Calculations on Rb$_{5}$MnGe$_{8}$ (R$\bar{3}$m, #166) with PBE yield a magnetic moment per atom of 0.29 Bohr magnetons per atom.